Simulation summary

SrLuCuTe3 in Cmcm
functional: r2SCAN+rVV10
calculated smallest direct band-gap energy Eg,dir: 1.11 eV
calculated Eg (with SOC): 0.62 eV

BaGe4O9 in P321
functional: HSE
calculated smallest direct band-gap energy Eg,dir: 5.20 eV
calculated Eg (with SOC): 5.20 eV

K2FeCr2O8·2H2O in P-1
functional: HSE
calculated smallest direct band-gap energy Eg,dir: 1.87 eV

BaSr2GaO4F in I4/mcm
functional: GW (G₀W₀@r2SCAN)
calculated smallest direct band-gap energy Eg,dir: 6.72 eV
VBM quasiparticle weight Z: 0.77
Z(CBM): 0.84
calculated Eg (with SOC): 6.57 eV
calculated Eg^dir (with SOC): 6.70 eV

InAlF6 in P-31c
functional: HSE
calculated smallest direct band-gap energy Eg,dir: 7.71 eV
calculated Eg (with SOC): 7.57 eV

argyrodite (Ag8GeS6)
functional: HSE
calculated smallest direct band-gap energy Eg,dir: 1.54 eV
calculated Eg (with SOC): 1.52 eV
measured: band gap = 1.39 eV (single crystal, photocurrent quantum yield spectra), band gap = 1.4 eV (single crystal)

MgFeF4 in C2/c
functional: r2SCAN+U
calculated smallest direct band-gap energy Eg,dir: 3.32 eV

C7H3N3O4 in Pbcn
functional: HSE
calculated smallest direct band-gap energy Eg,dir: 3.44 eV
calculated Eg (with SOC): 3.36 eV